- HfTiNbN3 (P3m1), (11-20) surface, 4.6 Å film: r2SCAN surface energy 2.8 J/m2
- B2 PdAl (Pm-3m, cubic), Pt_Al, x_Pt = 3.7%: r2SCAN lattice constant a 3.054 Å, mean distance from the doped site to its 8 nearest neighbours 2.835 Å, change in volume per atom 0.271 %
- Cs2CO3 (P21/c, monoclinic), neutral V_Cs (12-fold site), calculated in a cell of 24 atoms: r2SCAN largest spin moment on one atom 0.076 μB
- TiMoCu (P4/nmm, tetragonal), Hf_Ti, site fraction 1/8: r2SCAN substitution energy 0.1 eV
- FeNi4Al3 (Cmmm, orthorhombic): HISS (remark: not the ground state) net magnetic moment 0.6 μB/atom
- NaAu3TiTe4 (P-43m, cubic), neutral V_Ti, calculated in a cell of 36 atoms: optB88-vdW largest spin moment on one atom 0.000 μB
- Ta4GaTe2Se2S4 (Imm2, orthorhombic): r2SCAN formation energy -0.9 eV/atom
- Au5CuSn6 (P-31m, trigonal), (10-10) face, 19.3 Å thick film: SevenNet-0 (machine-learned potential) surface energy 0.4 J/m2